ferroelectric orthorhombic hafnium oxide, O–Ti defect pair (Oᵢ–Ti_Hf), energetically preferred configuration in each charge state; hybrid DFT (HSE06) (remark: not checked against measurements); CTL (+2/0) referenced to the valence band edge, cell volume changed hydrostatically by -1.5%: 1.061 eV; CTL (+2/0) referenced to the valence band edge, cell volume changed hydrostatically by +1.5%: 1.041 eV; Fermi level above EV at which the stable charge state changes between +2 and 0, with -2% biaxial strain in the (001) plane: 0.979 eV; Fermi level above EV at which the stable charge state changes between +2 and 0, with +2% biaxial strain in the (001) plane: 1.105 eV; CTL (+2/0) referenced to the valence band edge at -1% strain, uniaxial loading along [100]: 1.036 eV; CTL (+2/0) referenced to the valence band edge at +1% strain, uniaxial loading along [100]: 1.061 eV
cubic carbon (Fd3̄m), Au substitutional, energetically preferred configuration in each charge state; hybrid DFT (HSE06) (remark: the spin is unsure); CTL (+1/0) referenced to the valence band edge, cell volume changed hydrostatically by -1.5%: 1.719 eV; CTL (+1/0) referenced to the valence band edge, cell volume changed hydrostatically by +1.5%: 1.672 eV; Ev-referenced +1/0 charge-state transition energy at -2% biaxial strain in the (001) plane, most favourable orientation: 1.684 eV; Ev-referenced +1/0 charge-state transition energy at +2% biaxial strain in the (001) plane, most favourable orientation: 1.542 eV; thermodynamic transition level (+1/0) relative to the valence band maximum, uniaxial stress along [110] giving -1% strain, energetically preferred orientation: 1.725 eV; thermodynamic transition level (+1/0) relative to the valence band maximum, uniaxial stress along [110] giving +1% strain, energetically preferred orientation: 1.667 eV
4H-silicon carbide, vacancy–B defect pair (V_C–B_C), energetically preferred configuration in each charge state; hybrid DFT (HSE06) (remark: not checked against measurements); CTL (0/-1) referenced to the valence band edge, cell volume changed hydrostatically by -1.5%: 1.997 eV; CTL (0/-1) referenced to the valence band edge, cell volume changed hydrostatically by +1.5%: 2.028 eV; Fermi level above EV at which the stable charge state changes between 0 and -1, with -2% biaxial strain in the (001) plane: 1.970 eV; Fermi level above EV at which the stable charge state changes between 0 and -1, with +2% biaxial strain in the (001) plane: 1.967 eV; thermodynamic transition level (0/-1) relative to the valence band maximum, uniaxial stress along [100] giving -1% strain, energetically preferred orientation: 1.876 eV; thermodynamic transition level (0/-1) relative to the valence band maximum, uniaxial stress along [100] giving +1% strain, energetically preferred orientation: 1.945 eV
silicon, F–Sb defect pair (Fᵢ–Sb_Si), energetically preferred configuration in each charge state; hybrid DFT (HSE06) (remark: the pair may not be bound); CTL (+2/0) referenced to the valence band edge, cell volume changed hydrostatically by -1.5%: 0.171 eV; CTL (+2/0) referenced to the valence band edge, cell volume changed hydrostatically by +1.5%: 0.233 eV; Ev-referenced +2/0 charge-state transition energy at -2% biaxial strain in the (001) plane, most favourable orientation: 0.064 eV; Ev-referenced +2/0 charge-state transition energy at +2% biaxial strain in the (001) plane, most favourable orientation: 0.092 eV; thermodynamic transition level (+2/0) relative to the valence band maximum, uniaxial stress along [110] giving -1% strain, energetically preferred orientation: 0.138 eV; thermodynamic transition level (+2/0) relative to the valence band maximum, uniaxial stress along [110] giving +1% strain, energetically preferred orientation: 0.197 eV
aluminum nitride, interstitial O, energetically preferred configuration in each charge state; hybrid DFT (HSE06) (remark: the same atoms are lower as another defect; not checked against measurements); CTL (+1/0) referenced to the valence band edge, cell volume changed hydrostatically by -1.5%: 1.050 eV; CTL (+1/0) referenced to the valence band edge, cell volume changed hydrostatically by +1.5%: 1.103 eV; Fermi level above EV at which the stable charge state changes between +1 and 0, with -2% biaxial strain in the (001) plane: 0.970 eV; Fermi level above EV at which the stable charge state changes between +1 and 0, with +2% biaxial strain in the (001) plane: 1.081 eV; thermodynamic transition level (+1/0) relative to the valence band maximum, uniaxial stress along [100] giving -1% strain, energetically preferred orientation: 1.081 eV; thermodynamic transition level (+1/0) relative to the valence band maximum, uniaxial stress along [100] giving +1% strain, energetically preferred orientation: 1.095 eV
beta-silicon nitride (P6₃/m), vacancy–P defect pair (V_N–P_Si), energetically preferred configuration in each charge state; hybrid DFT (HSE06) (remark: the supercell may bias an open shell's anisotropy; its two charges lie on unlike sites or axes; not checked against measurements); CTL (0/-3) referenced to the valence band edge, cell volume changed hydrostatically by -1.5%: 4.330 eV; CTL (0/-3) referenced to the valence band edge, cell volume changed hydrostatically by +1.5%: 4.126 eV; Fermi level above EV at which the stable charge state changes between 0 and -3, with -2% biaxial strain in the (001) plane: 4.412 eV; Fermi level above EV at which the stable charge state changes between 0 and -3, with +2% biaxial strain in the (001) plane: 4.038 eV; thermodynamic transition level (0/-3) relative to the valence band maximum, uniaxial stress along [100] giving -1% strain, energetically preferred orientation: 4.244 eV; thermodynamic transition level (0/-3) relative to the valence band maximum, uniaxial stress along [100] giving +1% strain, energetically preferred orientation: 4.199 eV
gallium nitride, interstitial Ga, energetically preferred configuration in each charge state; hybrid DFT (HSE06) (remark: not checked against measurements); CTL (+3/+2) referenced to the valence band edge, cell volume changed hydrostatically by -1.5%: 1.984 eV; CTL (+3/+2) referenced to the valence band edge, cell volume changed hydrostatically by +1.5%: 1.875 eV; Fermi level above EV at which the stable charge state changes between +3 and +2, with +2% biaxial strain in the (001) plane: 1.898 eV; thermodynamic transition level (+3/+2) relative to the valence band maximum, uniaxial stress along [100] giving -1% strain, energetically preferred orientation: 1.870 eV; thermodynamic transition level (+3/+2) relative to the valence band maximum, uniaxial stress along [100] giving +1% strain, energetically preferred orientation: 1.914 eV
beta-gallium oxide (C2/m), O–Al defect pair (Oᵢ–Al_Ga), energetically preferred configuration in each charge state; hybrid DFT (HSE06) (remark: not checked against measurements); CTL (0/-2) referenced to the valence band edge, cell volume changed hydrostatically by -1.5%: 3.264 eV; CTL (0/-2) referenced to the valence band edge, cell volume changed hydrostatically by +1.5%: 3.244 eV; CTL (0/-2) referenced to the valence band edge at -1% strain, uniaxial loading along [100]: 3.208 eV; CTL (0/-2) referenced to the valence band edge at +1% strain, uniaxial loading along [100]: 3.303 eV